DFT results

Formula, Method, Remark, "Formation energy when neutral (from bcc Cr, bcc Mo and solid Se) [eV]"
Cr on Mo's site beside a vacancy of Se in free-standing monolayer 2H-MoSe2, r²SCAN+rVV10, not checked against measurements, 3.56